Crystal & Space group & Case & Method & Remark & Result \\
\hline
diamond cubic silicon & Fd-3m, no. 227 & substitutional Ag neighboring H in an interstitial position, charge -1, spin 1/2, about Cs symmetry, nucleus: Si with 3 Si at 2.32 to 2.36 Å and 1 Ag at 2.46 Å, with the most spin, mean of 2 alike & DFT-HSE06 & not fully relaxed; the isotropic part lacks core polarization & ²⁹Si A-tensor principal component of least magnitude -109 MHz; ²⁹Si A-tensor principal component of second-largest magnitude -110 MHz; largest-magnitude principal value of the ²⁹Si hyperfine tensor -187 MHz \\
bare monoclinic ZrO2(-111) & - & F atom (bonded to C; one of 5 alike) of intact adsorbed hexafluoroacetylacetone (enol), coverage 0.75 per nm² & HSE06 ΔSCF on r2SCAN+rVV10 geometries & not checked against measurements; at best metastable, as a reacted form is lower & ΔE_B(F 1s) vs. Hhfac(g) (F bound to C, 1.34 Å from its heavy neighbor) -1.40 eV \\